Calculated properties

crystal, space group, system, method, remark, substitution energy [eV]
2H-MoS₂, -, "rhenium-on-molybdenum substitution, 1 in 8", LDA, doubtful: it includes the strain energy of another functional's geometry, 1.85
TaN, #194, "carbon-on-nitrogen substitution, 1 in 18", r²SCAN, -, 1.12
Bi₂Sb₂Se₃Te₃, #160, "arsenic-on-tellurium substitution (site 2 of 3), 1 in 12", PET-OMat-S+D3(BJ) (machine-learned potential), -, 0.63
C15 ZrMo2, Fd-3m, "Ni substituting for Mo, 1 in 16", PBEsol, -, 0.29
CdZnTe2, R3m, "I substituting for Te (next to 3 Cd and 1 Zn), 1 in 14", PBE, -, 0.77
Ti₃NbCN₃, #160, "manganese-on-titanium substitution (site 1 of 3), 1 in 12", r²SCAN, doubtful: it includes the strain energy of another functional's geometry, 2.92
Zr₄Ti₄N₅, #115, "lead-on-titanium substitution (site 1 of 2), 1 in 8", LDA, doubtful: it includes the strain energy of another functional's geometry, 2.23
A15 Nb₃Pt, #223, "gold-on-platinum substitution, 1 in 8", SevenNet-l3i5 (machine-learned potential), -, 1.24